With GGA-PBE, we obtain for GeIr3Ni3Si2 (P-6, #174) (biaxially strained by -0.75% in the (0001) plane) a density of states within about 0.2 eV of the Fermi energy of 0.546 states/eV per atom, a strain energy of 1.010 meV/atom and an average in-plane stress (tensile positive) of -1.794 GPa.